First-principles data

Within PBEsol+DMFT, PdSe (No. 131) is found to have a largest long-lived d-shell local moment in the paramagnetic state of 0.000 μB, a maximum instantaneous local moment of a d shell of 0.814 μB and a ratio of the quasiparticle effective mass to the band mass of 1.039. An Ir_Co center (next to 10 Co and 2 Hf) in HfCo8 (No. 139) (1 in 24) was studied in PBEsol+DMFT, where its largest long-lived d-shell local moment in the paramagnetic state equals 0.694 μB and its maximum instantaneous local moment of a d shell equals 1.571 μB. BaSrCrO4 (No. 11) was studied in PBEsol+DMFT, where its largest long-lived d-shell local moment in the paramagnetic state equals 1.850 μB and its maximum instantaneous local moment of a d shell equals 2.218 μB. A neutral Bi interstitial in Cu6BiO8 (Fm-3m) (30-atom cell) was studied in PBEsol+DMFT, where its largest long-lived d-shell local moment in the paramagnetic state equals 0.761 μB and its maximum instantaneous local moment of a d shell equals 0.943 μB. An O_F center (site 2 of 2) in Ag2MnF6 (No. 12) (16.7% O) was studied in PBEsol+DMFT, where its largest long-lived d-shell local moment in the paramagnetic state equals 2.690 μB and its maximum instantaneous local moment of a d shell equals 2.921 μB. Within PBEsol+DMFT, substitutional vanadium on the copper site in wurtzite-stannite Cu2ZnGeS4 (1 in 8) is found to have a largest long-lived d-shell local moment in the paramagnetic state of 3.633 μB and a maximum instantaneous local moment of a d shell of 3.734 μB. An In_Ga center (4-fold site) in SrFeGa4 (No. 51) (1 in 16) was studied in PBEsol+DMFT, where its largest long-lived d-shell local moment in the paramagnetic state equals 1.082 μB and its maximum instantaneous local moment of a d shell equals 1.969 μB. A Cd_Hg center in Cs2CrHg2Br4 (No. 139) (1 in 8) was studied in PBEsol+DMFT, where its largest long-lived d-shell local moment in the paramagnetic state equals 3.961 μB and its maximum instantaneous local moment of a d shell equals 4.033 μB. Within PBEsol+DMFT, CrWN2 (No. 8) is found to have a largest long-lived d-shell local moment in the paramagnetic state of 2.378 μB and a maximum instantaneous local moment of a d shell of 2.809 μB. Within PBEsol+DMFT, Si substituting for Al in La2FeAlO6 (C2/m) (1 in 4) (remark: not the ground state) is found to have a largest long-lived d-shell local moment in the paramagnetic state of 4.726 μB and a maximum instantaneous local moment of a d shell of 4.752 μB. the (100) BaMn2Ge2 surface (No. 139) (8.1 Å film) was studied in PBEsol+DMFT, where its largest long-lived d-shell local moment in the paramagnetic state equals 2.888 μB and its maximum instantaneous local moment of a d shell equals 3.178 μB. Within PBEsol+DMFT, a Co_Pt center (11-fold site) in MnPt5P (No. 123) (1 in 20) is found to have a largest long-lived d-shell local moment in the paramagnetic state of 4.125 μB and a maximum instantaneous local moment of a d shell of 4.205 μB. Bismuth on the aluminum site in tetragonal RuAl2 (I4/mmm) (1 in 18) was studied in PBEsol+DMFT, where its largest long-lived d-shell local moment in the paramagnetic state equals 0.182 μB and its maximum instantaneous local moment of a d shell equals 1.405 μB. Ni5Ge (No. 67) was studied in PBEsol+DMFT, where its largest long-lived d-shell local moment in the paramagnetic state equals 0.226 μB, its maximum instantaneous local moment of a d shell equals 1.025 μB and its ratio of the quasiparticle effective mass to the band mass equals 1.792. Within PBEsol+DMFT, Sb substituting for Mn in MnSe (P4/nmm) (1 in 16) is found to have a largest long-lived d-shell local moment in the paramagnetic state of 4.076 μB and a maximum instantaneous local moment of a d shell of 4.161 μB. ScPtPdIn (No. 216) was studied in PBEsol+DMFT, where its largest long-lived d-shell local moment in the paramagnetic state equals 0.000 μB, its maximum instantaneous local moment of a d shell equals 0.697 μB and its ratio of the quasiparticle effective mass to the band mass equals 1.006. The (001) surface of CoPt2 (Cmcm) (7.6 Å film) was studied in PBEsol+DMFT, where its largest long-lived d-shell local moment in the paramagnetic state equals 1.695 μB, its maximum instantaneous local moment of a d shell equals 1.940 μB and its ratio of the quasiparticle effective mass to the band mass equals 3.534. the (001) CrRu2 surface (No. 12) (6.0 Å film) was studied in PBEsol+DMFT, where its largest long-lived d-shell local moment in the paramagnetic state equals 1.811 μB, its maximum instantaneous local moment of a d shell equals 2.743 μB and its ratio of the quasiparticle effective mass to the band mass equals 2.504. La2Co3Ir (No. 166) was studied in PBEsol+DMFT, where its largest long-lived d-shell local moment in the paramagnetic state equals 0.453 μB, its maximum instantaneous local moment of a d shell equals 1.528 μB and its ratio of the quasiparticle effective mass to the band mass equals 1.695. FeNi4Pt4 (No. 139) was studied in PBEsol+DMFT, where its largest long-lived d-shell local moment in the paramagnetic state equals 2.745 μB and its maximum instantaneous local moment of a d shell equals 2.928 μB. Within PBEsol+DMFT, Fe2CoRu5Ga8 (No. 139) is found to have a largest long-lived d-shell local moment in the paramagnetic state of 1.593 μB, a maximum instantaneous local moment of a d shell of 2.197 μB and a ratio of the quasiparticle effective mass to the band mass of 2.507. GdCo3Ga2 (P6/mmm) was studied in PBEsol+DMFT, where its largest long-lived d-shell local moment in the paramagnetic state equals 0.499 μB and its maximum instantaneous local moment of a d shell equals 1.503 μB. Within PBEsol+DMFT, ScFeCo2Sb2 (Pmn21) is found to have a largest long-lived d-shell local moment in the paramagnetic state of 2.473 μB and a maximum instantaneous local moment of a d shell of 2.713 μB. Within PBEsol+DMFT, SrLa3Ti4O12 (No. 25) is found to have a largest long-lived d-shell local moment in the paramagnetic state of 0.338 μB and a maximum instantaneous local moment of a d shell of 1.326 μB. α-Ti was studied in PBEsol+DMFT, where its largest long-lived d-shell local moment in the paramagnetic state equals 0.097 μB, its maximum instantaneous local moment of a d shell equals 1.677 μB and its ratio of the quasiparticle effective mass to the band mass equals 1.199. BaNi3 (No. 166) was studied in PBEsol+DMFT, where its largest long-lived d-shell local moment in the paramagnetic state equals 0.296 μB, its maximum instantaneous local moment of a d shell equals 1.000 μB and its ratio of the quasiparticle effective mass to the band mass equals 2.017. Within PBEsol+DMFT, TiClI2 (No. 40) is found to have a largest long-lived d-shell local moment in the paramagnetic state of 0.845 μB and a maximum instantaneous local moment of a d shell of 1.527 μB. the (100) TiTa2Si2 surface (No. 127) (6.6 Å film) was studied in PBEsol+DMFT, where its largest long-lived d-shell local moment in the paramagnetic state equals 0.227 μB, its maximum instantaneous local moment of a d shell equals 1.621 μB and its ratio of the quasiparticle effective mass to the band mass equals 1.072. Within PBEsol+DMFT, FeRhNi2 (No. 123) is found to have a largest long-lived d-shell local moment in the paramagnetic state of 2.491 μB and a maximum instantaneous local moment of a d shell of 2.752 μB. Within PBEsol+DMFT, substitutional vanadium on the chromium site in CrPd3Au2 (No. 10) (1 in 4) is found to have a largest long-lived d-shell local moment in the paramagnetic state of 4.305 μB and a maximum instantaneous local moment of a d shell of 4.396 μB. Y6FeSb2 (No. 189) was studied in PBEsol+DMFT, where its largest long-lived d-shell local moment in the paramagnetic state equals 0.467 μB and its maximum instantaneous local moment of a d shell equals 1.924 μB. Within PBEsol+DMFT, Mn5Co (No. 189) is found to have a largest long-lived d-shell local moment in the paramagnetic state of 0.389 μB, a maximum instantaneous local moment of a d shell of 2.063 μB and a ratio of the quasiparticle effective mass to the band mass of 1.505.